First-principles data

compound	space group	method	lowest q = 0 optical phonon frequency ν_opt (minus sign if imaginary) [1/cm]
La₃LuBiSb₃	Amm2, No. 38	PET-OMat-S (machine-learned potential)	48.46